According to r2SCAN+rVV10, C17H14Cl2O3 (P-1) has a mean Bader charge (C) of 0.18 e, a mean Bader charge (H) of 0.07 e, a mean Bader charge (O) of -1.17 e and a mean Bader charge (Cl) of -0.26 e.
At the r²SCAN level, LaIr (Pnma) shows a mean Bader charge (La) of 1.40 e and a mean Bader charge (Ir) of -1.40 e.
At the r²SCAN level, Cd2VO3(PO4) (Cm) shows a mean Bader charge (Cd) of 1.44 e, a mean Bader charge (V) of 2.30 e, a mean Bader charge (P) of 3.88 e and a mean Bader charge (O) of -1.30 e.
According to r²SCAN, Sc2Mn2Zn15 (R-3m) has a mean Bader charge (Sc) of 1.53 e, a mean Bader charge (Mn) of 0.31 e and a mean Bader charge (Zn) of -0.25 e.
At the r²SCAN level, RbCuF4 (P2_1/c) shows a mean Bader charge (Rb) of 0.93 e, a mean Bader charge (Cu) of 1.62 e and a mean Bader charge (F) of -0.64 e.
At the r2SCAN+U+rVV10 level, FeHfCl6 (C2/c) shows a mean Bader charge (Fe) of 1.37 e, a mean Bader charge (Hf) of 2.50 e and a mean Bader charge (Cl) of -0.64 e.
At the r²SCAN level, CaOsO3 (Pnma) shows a mean Bader charge (Ca) of 1.60 e, a mean Bader charge (Os) of 1.97 e and a mean Bader charge (O) of -1.19 e.
According to r2SCAN+rVV10, Na3Ca3GaSb4 (P63mc) has a mean Bader charge (Na) of 0.80 e, a mean Bader charge (Ca) of 1.41 e, a mean Bader charge (Ga) of 0.20 e and a mean Bader charge (Sb) of -1.71 e.
According to r²SCAN, TiNbSi2Sb2 (P4mm) has a mean Bader charge (Ti) of 1.27 e, a mean Bader charge (Nb) of 0.94 e, a mean Bader charge (Si) of -0.52 e and a mean Bader charge (Sb) of -0.59 e.
According to r²SCAN, NaGeTaO5 (C2/c) has a mean Bader charge (Na) of 0.90 e, a mean Bader charge (Ge) of 2.51 e, a mean Bader charge (Ta) of 3.10 e and a mean Bader charge (O) of -1.30 e.
At the r²SCAN level, Zr3Pt5 (P4/mmm) shows a mean Bader charge (Zr) of 1.86 e and a mean Bader charge (Pt) of -1.12 e.
According to r2SCAN+rVV10, Fr2CrAs2 (Ibam) has a mean Bader charge (Fr) of 0.73 e, a mean Bader charge (Cr) of 0.88 e and a mean Bader charge (As) of -1.17 e.
According to r2SCAN+rVV10, Cs4La3PaSe8 (R-3m) has a mean Bader charge (Cs) of 0.76 e, a mean Bader charge (La) of 1.82 e, a mean Bader charge (Pa) of 2.03 e and a mean Bader charge (Se) of -1.32 e.
At the r²SCAN level, K2Li2ZrS4 (C2/m) shows a mean Bader charge (K) of 0.82 e, a mean Bader charge (Li) of 0.87 e, a mean Bader charge (Zr) of 2.23 e and a mean Bader charge (S) of -1.40 e.
At the r2SCAN+rVV10 level, C9H14N3O10S3Tb (P-1) shows a mean Bader charge (N) of -1.27 e, a mean Bader charge (H) of 0.41 e, a mean Bader charge (Tb) of 2.32 e, a mean Bader charge (C) of 0.87 e, a mean Bader charge (O) of -1.27 e and a mean Bader charge (S) of 0.21 e.
At the r²SCAN level, Ca3Ag2Ge4 (C2/m) shows a mean Bader charge (Ca) of 1.42 e, a mean Bader charge (Ag) of -0.61 e and a mean Bader charge (Ge) of -0.76 e.
According to r²SCAN, Pd8GaTe2 (Immm) has a mean Bader charge (Pd) of -0.16 e, a mean Bader charge (Ga) of 0.71 e and a mean Bader charge (Te) of 0.30 e.
According to r2SCAN+rVV10, Tl2AuTaS4 (Fddd) has a mean Bader charge (Tl) of 0.66 e, a mean Bader charge (Au) of 0.05 e, a mean Bader charge (Ta) of 1.99 e and a mean Bader charge (S) of -0.84 e.
According to r²SCAN, TiFe6Ga (P4/mmm) has a mean Bader charge (Ti) of 1.24 e, a mean Bader charge (Fe) of -0.19 e and a mean Bader charge (Ga) of -0.10 e.
At the r2SCAN+rVV10 level, Na2AgInBr6 (R3) shows a mean Bader charge (Na) of 0.87 e, a mean Bader charge (Ag) of 0.56 e, a mean Bader charge (In) of 1.52 e and a mean Bader charge (Br) of -0.64 e.
At the r2SCAN+rVV10 level, Y2SeBr2 (R-3m) shows a mean Bader charge (Y) of 1.70 e, a mean Bader charge (Se) of -1.83 e and a mean Bader charge (Br) of -0.79 e.
At the r2SCAN+rVV10 level, NaAc2InTe4 (P2/m) shows a mean Bader charge (Na) of 0.87 e, a mean Bader charge (In) of 0.52 e, a mean Bader charge (Ac) of 1.90 e and a mean Bader charge (Te) of -1.29 e.
According to r2SCAN+rVV10, Na4SrSb2 (R-3m) has a mean Bader charge (Na) of 0.77 e, a mean Bader charge (Sr) of 1.38 e and a mean Bader charge (Sb) of -2.24 e.
At the r²SCAN level, Na2Cr2US6 (C2/m) shows a mean Bader charge (Na) of 0.86 e, a mean Bader charge (Cr) of 1.40 e, a mean Bader charge (U) of 2.11 e and a mean Bader charge (S) of -1.11 e.
According to r2SCAN+rVV10, Sr6Sn2NF (Fm-3m) has a mean Bader charge (Sr) of 1.32 e, a mean Bader charge (Sn) of -2.48 e, a mean Bader charge (N) of -2.00 e and a mean Bader charge (F) of -0.92 e.
According to r²SCAN, In3Ga4 (I4/mmm) has a mean Bader charge (In) of 0.11 e and a mean Bader charge (Ga) of -0.08 e.
According to r2SCAN+rVV10, Bi2AsS (R-3m) has a mean Bader charge (Bi) of 0.82 e, a mean Bader charge (As) of -0.73 e and a mean Bader charge (S) of -0.90 e.
At the r²SCAN level, Dy5(BO3)2F9 (C2/c) shows a mean Bader charge (Dy) of 2.35 e, a mean Bader charge (B) of 2.42 e, a mean Bader charge (O) of -1.55 e and a mean Bader charge (F) of -0.81 e.
According to r²SCAN, Bi14O20(SO4) (Cm) has a mean Bader charge (Bi) of 1.93 e, a mean Bader charge (S) of 4.03 e and a mean Bader charge (O) of -1.29 e.
According to r2SCAN+rVV10, CsBiSiS4 (P2_1/c) has a mean Bader charge (Cs) of 0.84 e, a mean Bader charge (Bi) of 1.43 e, a mean Bader charge (Si) of 2.70 e and a mean Bader charge (S) of -1.24 e.
At the r²SCAN level, Ti6PtSn (Pm-3) shows a mean Bader charge (Ti) of 0.77 e, a mean Bader charge (Pt) of -2.84 e and a mean Bader charge (Sn) of -1.75 e.
At the r²SCAN level, Zr2TiIr2In3 (Amm2) shows a mean Bader charge (Zr) of 1.57 e, a mean Bader charge (Ti) of 1.44 e, a mean Bader charge (Ir) of -1.86 e and a mean Bader charge (In) of -0.29 e.